Simulation summary

## (10-10) PdNiSi surface (P-62m), film 15.9 angstroms in thickness
DFT-r2SCAN results
density of states within about 0.2 eV of the Fermi level: 0.287 states/eV per atom

## (0001) hcp metallic lithium surface, film 5.0 angstroms in thickness
revPBE results
density of states within about 0.2 eV of the Fermi level: 0.509 states/eV per atom

## (110) TiMnGa2 surface (Pmmm), film 6.6 angstroms in thickness
DFT-PBEsol results
density of states within about 0.2 eV of the Fermi level: 0.802 states/eV per atom
spin polarisation near the Fermi level: -10.89 %
largest spin moment on one atom: 2.801 μB

## WCoAl (P3112)
DFT-PBE results
density of states within about 0.2 eV of the Fermi level: 0.696 states/eV per atom

## TiCrH (Amm2)
PW91 results
density of states within about 0.2 eV of the Fermi level: 0.800 states/eV per atom
mean Fermi velocity: 3.291 10⁵ m/s

## (100) W3Ge2Si4 surface (Fmm2), film 4.6 angstroms in thickness
DFT-PBE results
density of states within about 0.2 eV of the Fermi level: 0.623 states/eV per atom

## IrPtGeSi (Pmc21)
optB86b-vdW results
density of states within about 0.2 eV of the Fermi level: 0.149 states/eV per atom

## (001) CoCu3 surface (Cmcm), film 7.0 angstroms in thickness
DFT-PBE results
density of states within about 0.2 eV of the Fermi level: 0.826 states/eV per atom
spin polarisation near the Fermi level: -67.64 %
largest spin moment on one atom: 1.732 μB